Simulation summary

HSE run on a Si dangling bond (backed by two Si and one O) with As in place of the Si near the interface of HfO2/SiO2 on Si(001), 0.5 Å into the Si from interface 4, the lower (001) face of Si against SiO2 (remark: one site in one model; not checked against measurements) finished: passivation reaction energy (negative if exothermic) exchanging atoms with grey As and Si (Fermi level at mid-gap of Si) = -0.13 eV
r²SCAN run on structural model 3 of the Si(001)/SiO₂ interface, Si dangling bond (backed by three Si, a centre of the Pb family) with As in place of the Si near the interface, 0.9 Å into the Si from interface 1 (remark: one site in one model; not checked against measurements) finished: passivation reaction energy (negative if exothermic) exchanging atoms with grey As and Si (Fermi level at mid-gap of Si) = -1.50 eV